DFT results

Formula  System  Functional  Remark  tr(ε_∞)/3
polar orthorhombic (Pca21) Hf0.5Zr0.5O2 with Dy on 6.25% of the cation sites and compensating vacancies on 1.56% of the O sites  stress-free, one quasi-random Hf15Zr15Dy2O63 cell  r2SCAN meta-GGA  not checked against measurements  4.81
tetragonal (P42/nmc) Hf0.5Zr0.5O2 with Si on 6.25% of the cation sites  clamped to the polar phase's (001) plane at -2% biaxial strain, in its own lowest orientation, one quasi-random Hf15Zr15Si2O64 cell  DFT-LDA  not checked against measurements; the tetragonal cell is distorted, and is tetragonal only on average  5.19
ZrO2 (polar orthorhombic Pca2₁) doped with Al on 18.8% of the cation sublattice and charge-balanced by vacancies on 4.69% of O sites  zero pressure, one Zr26Al6O61 SQS  DFT-LDA  not checked against measurements; the polar phase is strongly distorted  5.09
Hf0.5Zr0.5O2 (polar orthorhombic Pca2₁) doped with Er on 18.8% of the cation sublattice and charge-balanced by vacancies on 4.69% of O sites  zero pressure, one Hf13Zr13Er6O61 SQS  DFT (PBEsol)  not checked against measurements; a more distorted form of the stress-free polar phase is lower  5.08